Simulation summary

With r²SCAN with a full core hole, we obtain for an O atom (neighbours Zn at 1.85 Å (which has 4 O), Zn at 1.96 Å (4 O), In at 2.04 Å (5 O)) in amorphous InGaZnO4 of low density (5.24 g/cm³) (defect-free, quenched sample 4, 1 eV broadening, energy scale calibrated to ZnO's measured peak) (remark: not checked against measurements; a learned potential made the glass) a peak cross-section of the O K-edge absorption (1st of 3 peaks) of 0.96 Mb, a peak cross-section of the O K-edge absorption (2nd of 3 peaks) of 0.54 Mb and a peak cross-section of the O K-edge absorption (3rd of 3 peaks) of 0.48 Mb.